First-principles data

Ba3Ge2Bi3(OH)3 in C2/m / r2SCAN+rVV10 / ΔE_vac across an isolated layer 0.00 eV
InSe2 in C2/m, monoclinic / r2SCAN+rVV10 / ΔE_vac across an isolated layer 0.00 eV